Computed values

crystal; symmetry; system; functional; result
EuBi2S4; Pnma, No. 62; (101)-oriented surface, top layer Bi, then S and 2 S and, on the other side, top layer S, then Eu; r2SCAN meta-GGA; "average surface energy 0.47 J m⁻²; mean direction-averaged surface stress (tensile positive) 0.3 N/m"
Y4Sb3; I-43d; (110) surface, ending in half a plane of Sb over Y; r2SCAN+rVV10; "average surface energy 1.15 J m⁻²; mean direction-averaged surface stress (tensile positive) 0.6 N/m"
Sc3NiAl3Ge2; P-62m, No. 189; (0001)-oriented surface, top layer Sc3Ni, then Al3Ge2 and, on the other side, top layer Al3Ge2, then Sc3Ni; r2SCAN meta-GGA; "average surface energy 1.93 J m⁻²; mean direction-averaged surface stress (tensile positive) 2.1 N/m"
Hf3TiSb2; Immm; (101) surface, ending in half a plane of Hf over Ti and, on the other side, ending in half a plane of Hf over Sb; r2SCAN meta-GGA; "average surface energy 1.65 J m⁻²; mean direction-averaged surface stress (tensile positive) 0.5 N/m"
Sr3Ta4O12; Im-3, No. 204; (110)-oriented surface, top layer 3 O (out of 4 O), then Sr2Ta2O2 and, on the other side, top layer O (out of 4 O), then SrTa2O2, 4 O and Sr2Ta2O2; r2SCAN meta-GGA; "average surface energy 1.59 J m⁻²; mean direction-averaged surface stress (tensile positive) 0.2 N/m"
L12 FePt3; -; (110)-oriented surface, top layer 2 Pt, then FePt and, on the other side, top layer FePt, then 2 Pt; r2SCAN meta-GGA; "average surface energy 2.23 J m⁻²; mean direction-averaged surface stress (tensile positive) 1.8 N/m"
Cd2GeSiAs4; I-4; (001) surface, ending in half a plane of CdGe over 2 As; r2SCAN+rVV10; "average surface energy 0.97 J m⁻²; unoccupied surface-state position below the conduction band edge 0.11 eV; mean direction-averaged surface stress (tensile positive) 1.6 N/m"
SnN2Se2; C2/m, No. 12; (001)-oriented surface, top layer Se, then Sn and, on the other side, top layer N, then N; r2SCAN+rVV10; "average surface energy 0.075 J m⁻²; E_cleav 9.3 meV Å⁻²; mean direction-averaged surface stress (tensile positive) 0.0 N/m"
Ba2DyCu3O7; Pmmm; (100) surface, ending in Ba2DyO2 over Cu3O5 and, on the other side, ending in Cu3O5 over Ba2DyO2; r2SCAN meta-GGA; "average surface energy 1.43 J m⁻²; mean direction-averaged surface stress (tensile positive) 1.7 N/m"
TbIrIn; P-62m; (11-21) surface, ending in IrIn over Tb and, on the other side, ending in 2 Ir over 2 Tb; r2SCAN meta-GGA; "average surface energy 1.20 J m⁻²; mean direction-averaged surface stress (tensile positive) 1.3 N/m"
NiRh4Al3; P4/mmm; (101) surface, ending in half a plane of Rh over 2 Al and, on the other side, ending in half a plane of Rh over NiAl; r2SCAN meta-GGA; "average surface energy 2.65 J m⁻²; mean direction-averaged surface stress (tensile positive) 2.1 N/m"
TaMo3B2C2; Amm2; (001) surface, ending in C over Mo and, on the other side, ending in C over Ta; r2SCAN meta-GGA; "average surface energy 2.09 J m⁻²; mean direction-averaged surface stress (tensile positive) 5.4 N/m"
Co7NiSi16; Fm-3m, No. 225; (111)-oriented surface, top layer 4 Si, then 4 Co and, on the other side, top layer 4 Si, then Co3Ni; r2SCAN meta-GGA; "average surface energy 1.66 J m⁻²; mean direction-averaged surface stress (tensile positive) 0.3 N/m"
ordered CdSnSb0.5As1.5; C2, No. 5; (111)-oriented surface, top layer SbAs3, then Sn and, on the other side, top layer Cd2Sn, then Sn; r2SCAN+rVV10; "average surface energy 0.61 J m⁻²; mean direction-averaged surface stress (tensile positive) 0.2 N/m"
Ca2RhCuGa; Imm2, No. 44; (011)-oriented surface, top layer Ca, then Cu and, on the other side, top layer Ca, then Rh; r2SCAN meta-GGA; "average surface energy 0.96 J m⁻²; mean direction-averaged surface stress (tensile positive) 1.1 N/m"
La2Pd4P3; I-4m2, No. 119; (001)-oriented surface, top layer 2 Pd, then P and, on the other side, top layer P, then La; r2SCAN meta-GGA; "average surface energy 1.28 J m⁻²; mean direction-averaged surface stress (tensile positive) 0.0 N/m"
BaPdIn2Sn; I4mm, No. 107; (101)-oriented surface, top layer a half-occupied layer of Ba, then In; r2SCAN meta-GGA; "average surface energy 0.76 J m⁻²; mean direction-averaged surface stress (tensile positive) 1.0 N/m"
Co4GaGe3; R3; (10-11) surface, ending in CoGe over Ge and, on the other side, ending in Co over Ga; r2SCAN meta-GGA; "average surface energy 1.44 J m⁻²; mean direction-averaged surface stress (tensile positive) 3.2 N/m"
CaN2F2; C2/m, No. 12; (001)-oriented surface, top layer F, then Ca and, on the other side, top layer N, then N; r2SCAN+rVV10; "average surface energy 0.074 J m⁻²; E_cleav 9.2 meV Å⁻²; mean direction-averaged surface stress (tensile positive) 0.0 N/m"
Cu2HgSiSe3S; Cm, No. 8; (11-1)-oriented surface, top layer a half-occupied layer of Hg, then S and, on the other side, top layer a half-occupied layer of Hg, then Se; r2SCAN meta-GGA; "average surface energy 0.39 J m⁻²; mean direction-averaged surface stress (tensile positive) -0.4 N/m"
YScPt2Ga4; Amm2, No. 38; (102)-oriented surface, top layer a half-occupied layer of Sc, then Y and, on the other side, top layer a half-occupied layer of Sc, then Ga; r2SCAN meta-GGA; "average surface energy 1.53 J m⁻²; mean direction-averaged surface stress (tensile positive) 1.0 N/m"
LaMo6Se4S4; P1; (001) surface, ending in half a plane of La over Se and MoS and, on the other side, ending in half a plane of La over Se and MoSeS; r2SCAN meta-GGA; "average surface energy 0.63 J m⁻²; mean direction-averaged surface stress (tensile positive) -1.7 N/m"
Co4SnSb12; Im-3, No. 204; (110)-oriented surface, top layer Sb, then 2 Sb and, on the other side, top layer 2 Sb, then Co2Sb2; r2SCAN meta-GGA; "average surface energy 0.75 J m⁻²; mean direction-averaged surface stress (tensile positive) 0.5 N/m"
La4HfN5; I4, No. 79; (101)-oriented surface, top layer La, then N, La, N and Hf and, on the other side, top layer N, then La; r2SCAN meta-GGA; "average surface energy 1.02 J m⁻²; mean direction-averaged surface stress (tensile positive) 1.4 N/m"
CrSi; P213; (100) surface, ending in Cr over Si; r2SCAN meta-GGA; "average surface energy 1.93 J m⁻²; mean direction-averaged surface stress (tensile positive) 0.2 N/m"
YAuIn; P-62m, No. 189; (0001)-oriented surface, top layer Au2In3, then Y3Au and, on the other side, top layer Y3Au, then Au2In3; r2SCAN meta-GGA; "average surface energy 1.28 J m⁻²; mean direction-averaged surface stress (tensile positive) 1.2 N/m"
AlZr3N2; P63/mmc, No. 194; (10-11)-oriented surface, top layer Al (out of AlN), then Zr, Zr, N (out of AlN), Zr, N, AlN and Zr and, on the other side, top layer Zr, then N, Al (out of AlN), Zr, Zr, Zr, N (out of AlN) and N; r2SCAN meta-GGA; "average surface energy 1.83 J m⁻²; mean direction-averaged surface stress (tensile positive) 2.2 N/m"
beta-YAl3; R-3m, No. 166; (10-11)-oriented surface, top layer Y, then Al and, on the other side, top layer YAl, then Y; r2SCAN meta-GGA; "average surface energy 1.28 J m⁻²; mean direction-averaged surface stress (tensile positive) 0.9 N/m"
Sc3Cu4Ge4; Immm, No. 71; (001)-oriented surface, top layer Sc, then 2 Cu and, on the other side, top layer ScGe2, then Sc; r2SCAN meta-GGA; "average surface energy 1.65 J m⁻²; mean direction-averaged surface stress (tensile positive) 1.6 N/m"
Ag6SiO4(SO4); I41/amd, No. 141; (001)-oriented surface, top layer 4 Ag, then 4 O and, on the other side, top layer 4 O, then Ag; r2SCAN meta-GGA; "average surface energy 0.90 J m⁻²; mean direction-averaged surface stress (tensile positive) 0.2 N/m"
ZrAgAl; P-6m2, No. 187; (10-10)-oriented surface, top layer a half-occupied layer of Ag, then Al and, on the other side, top layer a half-occupied layer of Ag, then Zr; r2SCAN meta-GGA; "average surface energy 1.79 J m⁻²; mean direction-averaged surface stress (tensile positive) 2.4 N/m"
Sr3ZnNb2O9; P-3m1, No. 164; (11-21)-oriented surface, top layer O (out of NbO2), then SrO, NbO (out of NbO2) and SrO and, on the other side, top layer O (out of NbO2), then NbO (out of NbO2) and SrO; r2SCAN meta-GGA; "average surface energy 1.01 J m⁻²; mean direction-averaged surface stress (tensile positive) 1.1 N/m"